DFT results

At the HSE06@PBE level, a two-dimensional (2D) nanosheet of zinc selenide (#129) (1-layer) shows a valence band maximum below the vacuum level of 6.56 eV. Measurements on ZnSe (F-43m) find an ionisation energy of 6.82 eV (vacuum-cleaved surface). According to optB86b-vdW, NbW2S6 (Cm) (remark: doubtful: it includes the strain energy of another functional's geometry) has a formation energy from the elements of -1.07 eV atom⁻¹. At the optB88-vdW level, Ti₃F₆Br₄Cl₂ (#12) shows an electron band mass of 1.47 m_e. According to PBE, LiZn5 (P-62m) (remark: doubtful: the cell and its end members may not have kept one structure) has a mixing energy relative to Li and Zn in the P63/mmc structure of -120.1 meV per atom.